Cd₅Zn₂SSe₆ (No. 160), +3% biaxial strain parallel to (101̄0); DFT (PBE); hole mass (harmonic mean over directions): 0.242 m_e
cubic BaTiO₃, -3% biaxial strain parallel to (110); GLLB-SC; hole mass (harmonic mean over directions): 0.711 m_e
HfTiO4 (I-4m2), +0.75% shear strain between [110] and [001]; DFT (PBE) (remark: doubtful); hole mass (harmonic mean over directions): 2.671 m_e
CsRbSn₂Br₆ (No. 123); vdW-DF-cx; hole mass (harmonic mean over directions): 0.069 m_e
alpha-KBH₄ (No. 216), uniaxial [110] strain of +2%, laterally clamped; r2SCAN meta-GGA; hole mass (harmonic mean over directions): 1.592 m_e; energy relative to the unstrained cell: 0.274 meV/atom; uniaxial stress, positive in tension: 0.572 GPa
Sc₂GaAlO₆ (No. 8), P = 2.5 GPa; DFT (PBE) (remark: doubtful); hole mass (harmonic mean over directions): 2.873 m_e
LaGdV₂O₈ (No. 119); DFT (PBE) (remark: doubtful); hole mass (harmonic mean over directions): 4.484 m_e
Sr₂ZnP₂ (No. 72); PBE+D3; hole mass (harmonic mean over directions): 0.413 m_e
Ga₅AlN₆ (No. 8), +3% biaxial strain parallel to (001); PBE+D3(BJ); hole mass (harmonic mean over directions): 0.398 m_e
Ba2ZnWO6 (Fm-3m), -2.4% uniaxial strain along [110]; GLLB-SC (remark: doubtful); hole mass (harmonic mean over directions): 0.871 m_e
Ga₅AlAs₆ (No. 8), +1% biaxial strain parallel to (001); vdW-DF-cx; hole mass (harmonic mean over directions): 0.089 m_e
In₂O₃ (No. 152), +1% biaxial strain in (112̄0), no Poisson relaxation; r2SCAN+rVV10 (remark: doubtful); hole mass (harmonic mean over directions): 1.982 m_e
Hf₃ZrO₈ (No. 1), [010], [001] shear strain component = +0.75%; DFT (PBEsol) (remark: doubtful); hole mass (harmonic mean over directions): 2.646 m_e
HfZr4O10 (I4/mmm), -1.5% biaxial strain in the (001) plane; DFT (PBEsol); hole mass (harmonic mean over directions): 0.726 m_e; energy relative to the unstrained cell: 10.19 meV/atom; mean in-plane stress, positive in tension: -9.864 GPa
CdBe₃Se₂Te₂ (No. 6); DFT (PBEsol); hole mass (harmonic mean over directions): 0.291 m_e
zircon-type ScPO₄ (No. 141), -0.5% biaxial strain parallel to (001); DFT (PBEsol); hole mass (harmonic mean over directions): 2.341 m_e; energy relative to the unstrained cell: 0.505 meV/atom; mean in-plane stress, positive in tension: -1.377 GPa